DFT results

formula & symmetry & theory & remark & enthalpy of mixing ΔH_mix from the P1̄ end members Au₂C₃S₃ and Au₂C₃Se₃ [meV/atom] \\
\hline
Au₂C₃SeS₂ & P1̄, No. 2 & PET-OMAD-S (machine-learned potential) & doubtful: the cell and its end members may not have kept one structure & 2.431 \\
Au4C6Se3S3 & P1 & PET-OMAD-S (machine-learned potential) & doubtful: the cell and its end members may not have kept one structure & 2.984 \\